* wurtzite GaN alloyed with Ca and Hf at 16.7% and 16.7% of the cation sites, respectively, (0001) film, +2% epitaxial strain, one Ga32Ca8Hf8N48 SQS supercell: r2SCAN (remark: the same calculation in r2SCAN+rVV10 missed its lab check) electronic dielectric constant in the basal plane 5.86, ε∞ (E ∥ c) 5.93
* fluorine-on-oxygen substitutional defect in InGaZnO4 (amorphous, 270 K/ps cooling), on the oxygen site formerly bound to gallium at 1.84 Å, zinc at 1.98 and 2.15 Å and indium at 2.20 Å: HISS (remark: a learned potential made the glass; not checked against measurements; one site in one model) (+1/-1) level's depth below the conduction band minimum -0.12 eV